{"formula": "Ti3Mn/a-ZrO2 stack", "xc": "r2SCAN", "remark": "a learned potential made the glass", "vacuum WF of the gate electrode with the dielectric removed [eV]": 3.62, "unrelaxed interfacial separation energy per unit area [J/m²]": 4.35}